{"formula": "Mg2GdAg", "sg": "I4/mmm", "xc": "PBEsol", "atomic volume [Å^3/atom]": 21.4}